crystal & symmetry & functional & pressure derivative of the band gap [meV/GPa] & calculated change in band gap per unit volumetric strain [eV] & calculated direct band gap deformation potential ∂E$_{g}$,dir/∂ln V [eV] & bulk modulus under hydrostatic loading [GPa] \\
\hline
orthorhombic Na$_{3}$AgS$_{2}$ & Ibam & r²SCAN & 69.7 & -2.22 & -1.88 & 31.9 \\
monoclinic Ca$_{2}$HfZrO$_{6}$ & P2$_{1}$/c & r²SCAN & 12.2 & -2.03 & -2.03 & 166 \\